formula  space group  case  functional  remark  result
Mg6SiO8  Fm-3m  -  LDA+U  -  calculated smallest direct gap 5.260 eV
Pd$_2$In$_3$  P$\bar{3}$m1  (0001)-plane biaxial strain: -1.6%  HSE03  -  lowest optical phonon at the zone centre (negative if imaginary) 91.42 cm⁻¹
AlNbO$_4$ (aluminum niobate)  I4$_1$md  -  HSE06  -  volume 10 Å³/atom
Rb$_3$Bi$_3$Te$_2$SSe$_3$  Cm  -  HSE06  -  calculated smallest direct gap 1.699 eV
PbSi$_5$  C2/m  -  PBEsol  -  bulk modulus 75 GPa
Rb$_2$MgCdF$_6$  Fm$\bar{3}$m  -  HSE06  -  calculated smallest direct gap 7.379 eV
Cu$_2$Ga$_2$Se$_3$S  C2  -  HSE06  doubtful: it includes the strain energy of another functional's geometry  energy of mixing from CuGaSe2 and CuGaS2 in the I-42d structure 4.468 meV/atom
Li$_2$PbGeTe$_3$Se  Cm  -  PBEsol  -  bulk modulus 20 GPa
CsRbTe2  Pmc21  -2% biaxial strain in the (001) plane  HSE06  -  lattice constant a 4.891 Å; lattice constant b 6.080 Å; lattice constant c 11.62 Å; density 4.551 g/cm³; mean distance to the nearest neighbour 3.266 Å; shortest distance from Rb to its first shell of neighbours 3.695 Å
CdAs$_2$ (cadmium diarsenide)  I4$_1$22  -  LDA  -  volume 24 Å³/atom
RbIn$_4$I$_5$  I4/m  (001)-plane biaxial strain: +2.25%  HSE06  -  calculated band gap 2.5 eV
SrCa3S4  Cmmm  -  PBEsol  -  energy of formation -2.2 eV/atom
YAuAg  Cmcm  -  vdW-DF3-opt2  -  density of states within about 0.2 eV of the Fermi level 0.624 states/eV per atom
InSnTe3  P-31m  -  TPSS  doubtful: it includes the strain energy of another functional's geometry  energy of formation -0.2 eV/atom
YAlF$_6$  Fm$\bar{3}$m  -  r2SCAN  -  static permittivity 5
GaBP2  P-4m2  +1.6% uniaxial strain along [100]  r2SCAN  -  volume 16 Å³/atom